{"formula": "CaLaPt2Si2", "sg": "P-3m1", "xc": "r2SCAN", "plasma frequency ωp [eV]": 4.69, "root-mean-square Fermi velocity [×10⁵ m/s]": 4.73, "figure of merit ρ0λ [×10⁻¹⁶ Ω m²]": 13.3, "lowest Drude plasma frequency [eV]": 1.99, "plasma frequency along the direction where it is highest [eV]": 5.57, "product of resistivity and electron mean free path along the most favourable axis [×10⁻¹⁶ Ω m²]": 10.1}
{"formula": "monoclinic Sr₄RhGa", "sg": "C2/c", "xc": "r2SCAN", "plasma frequency ωp [eV]": 1.70, "root-mean-square Fermi velocity [×10⁵ m/s]": 3.08, "figure of merit ρ0λ [×10⁻¹⁶ Ω m²]": 58.8, "lowest Drude plasma frequency [eV]": 1.46, "plasma frequency along the direction where it is highest [eV]": 2.06, "product of resistivity and electron mean free path along the most favourable axis [×10⁻¹⁶ Ω m²]": 43.3}
{"formula": "tetragonal ScZrIn₆", "sg": "P4/mmm", "xc": "r2SCAN", "plasma frequency ωp [eV]": 4.86, "root-mean-square Fermi velocity [×10⁵ m/s]": 7.59, "figure of merit ρ0λ [×10⁻¹⁶ Ω m²]": 17.9, "lowest Drude plasma frequency [eV]": 4.73, "plasma frequency along the direction where it is highest [eV]": 5.11, "product of resistivity and electron mean free path along the most favourable axis [×10⁻¹⁶ Ω m²]": 17.6}
{"formula": "orthorhombic Yb₅Si₄", "sg": "Pnma", "xc": "r2SCAN", "plasma frequency ωp [eV]": 0.44, "root-mean-square Fermi velocity [×10⁵ m/s]": 0.26, "figure of merit ρ0λ [×10⁻¹⁶ Ω m²]": 90.1, "lowest Drude plasma frequency [eV]": 0.42, "plasma frequency along the direction where it is highest [eV]": 0.46, "product of resistivity and electron mean free path along the most favourable axis [×10⁻¹⁶ Ω m²]": 79.9}